First-principles data

Q: What does HSE06 on r2SCAN geometries give for a Ga atom (bonded to 4 O; 3.18 Å from the defect) at an O vacancy with two H 2.2 and 4.7 Å away (charge +2; as one H on metal and a hydroxyl; the missing O was bonded to 2 In, 1 Ga and 1 Zn; the metals nearest to the vacant site are Zn at 2.0 Å, Ga at 2.1 Å, In at 2.5 Å, In at 2.9 Å and Ga at 3.2 Å) in amorphous mixed oxide of indium, gallium and zinc in the atomic proportions 1:2:1 (remark: such values missed their lab check; a learned potential made the glass)?
A: The quadrupole coupling C_Q of ⁷¹Ga is 15.1 MHz.